tetragonal Ta2AgCu [#99] by LAK => volume 17.3 Å^3/atom
monoclinic Cu2AlGaSe2Te2 [#5] by LDA => calculated band gap 0.36 eV
CaZnGe [P63/mmc] by PBEsol => density of electronic states g(E) within roughly 0.2 eV on either side of the Fermi level 0.201 states/eV per atom, Drude ħω_p (rms average over x, y and z) 1.718 eV, intraband plasma energy for polarisation parallel to the basal plane 1.968 eV, Drude ħω_p (c-axis component) 1.052 eV, product of resistivity and electron mean free path, averaged over directions 82.01 10⁻¹⁶ Ω m², ρ0λ within the basal plane 73.28 10⁻¹⁶ Ω m²
rhombohedral In4NAs2Sb [#160] by r2SCAN => volume 26.6 Å^3/atom
monoclinic InB3Sb4 [#8] by PET-OMat-S (machine-learned potential) => formation energy per atom 0.46 eV per atom
cubic NbW3 [#223] by MACE-MPA-0 (machine-learned potential) => volume 16.9 Å^3/atom
monoclinic Y2La2ON3 [#6] by r2SCAN => bulk modulus B 147 GPa
monoclinic HZO [#11] by PBEsol => density 4.451 g/cm³, ⟨dNN⟩ 1.983 angstrom, length of lattice vector a 6.457 angstrom, b lattice parameter 3.992 angstrom, c lattice constant 9.661 angstrom, β (conventional cell) 90.00 deg